[r²SCAN] monoclinic Sc6Sb3AsSe2 (space group No. 12): n(As 4s) per atom summed over filled states = 1.6, As 4s-band center vs. E_F (occupied states) = -11.67 eV, n(As 4p) per atom summed over filled states = 4.1, As 4p-band center vs. E_F (occupied states) = -3.46 eV, n(Se 4p) per atom summed over filled states = 4.8, Se 4p-band center vs. E_F (occupied states) = -4.91 eV
[r²SCAN] tetragonal La2Pt4GaP3 (space group No. 115): nearest-neighbour Pt–P distance = 2.39 Å, nearest-neighbour Pt–Ga distance = 2.49 Å, nearest-neighbour La–P distance = 3.25 Å
[r²SCAN] trigonal Cs3Na3Bi2 (space group No. 156): r²SCAN energy gap without spin-orbit interaction = 0.27 eV
[r²SCAN] hexagonal BaZn2Al3 (space group No. 191): interband imaginary permittivity ε″ at 0.5 eV = 67, interband imaginary permittivity ε″ at 0.75 eV = 52, interband imaginary permittivity ε″ at 1 eV = 33, interband imaginary permittivity ε″ at 1.25 eV = 22, interband imaginary permittivity ε″ at 1.5 eV = 22, interband imaginary permittivity ε″ at 2 eV = 30